{"formula": "monoclinic Ag₂MnF₅", "sg": "C2/c", "case": "Hg at the Ag position, on 1 of 8 sublattice sites", "xc": "MS0", "remark": "doubtful: it includes the strain energy of another functional's geometry", "substitutional energy [eV]": 0.08}
{"formula": "Cd3Hg3S2Te4", "sg": "Pm", "case": "Cl substituting for Te (site 2 of 4), 1 in 8", "xc": "HSE06", "remark": "doubtful: it includes the strain energy of another functional's geometry", "substitutional energy [eV]": -0.12}
{"formula": "tetragonal Li₂HgSnTe₄", "sg": "I4̄2m", "case": "Cd at the Hg position, on 1 of 4 sublattice sites", "xc": "LDA", "remark": "doubtful: it includes the strain energy of another functional's geometry", "substitutional energy [eV]": -0.17}
{"formula": "tetragonal NaPdTl₂F₆", "sg": "I4/mmm", "case": "Ge at the Tl position, on 1 of 6 sublattice sites", "xc": "GGA-PBEsol", "substitutional energy [eV]": -0.85}
{"formula": "triclinic Cs₂Ba₃Cu₂Sb₂S₁₀", "sg": "P1̄", "case": "P at the S position (site 1 of 5), on 1 of 20 sublattice sites", "xc": "GGA-PBEsol", "substitutional energy [eV]": 1.66}
{"formula": "beta-strontium orthosilicate", "case": "Ru at the Sr position (17-fold site), on 1 of 8 sublattice sites", "xc": "BLYP", "remark": "doubtful: it includes the strain energy of another functional's geometry", "substitutional energy [eV]": 8.55}
{"formula": "orthorhombic PtSi", "sg": "Pnma", "case": "W substituting for Pt, 1 in 16", "xc": "r²SCAN-L", "remark": "doubtful: it includes the strain energy of another functional's geometry", "substitutional energy [eV]": 1.19}
{"formula": "orthorhombic AgCNS", "sg": "Pnnm", "case": "Hg at the Ag position, on 1 of 8 sublattice sites", "xc": "r²SCAN", "substitutional energy [eV]": 1.21}